Formula & Space group & Functional & Result \\
\hline
Ti₄SiAs₃ & P6̄m2, no. 187 & r2SCAN & formation enthalpy -0.90 eV/atom \\
BaNd₂CuO₅ & Pnma, no. 62 & r2SCAN+U & modulus of elasticity in shear 59 GPa; elastic modulus (E) 151 GPa \\